First-principles data

AlGaNAs (space group Cm), Cm ordering, 56% unlike pairs / r2SCAN meta-GGA / volume 16 Å³ per atom
MgYAuPb (space group F-43m) / DFT (PBE) / volume 24 Å³ per atom
Ge2Sb2S2Te3 (space group Cm) / DFT (PBE) / volume 30 Å³ per atom
Sn2Ge5Pb (space group P3m1) / DFT-LDA / volume 28 Å³ per atom